r2SCAN gives N at a vacancy of Au near Au on Al's site in monoclinic AuAl in P21/m, No. 11 (replacing one 2e Al atom whose nearest neighbor is Au at 2.61 Å, cell with β = 92°) (remark: may depend on the cell's size) a N offset from the closest perfect-lattice Au site of 1.10 angstrom.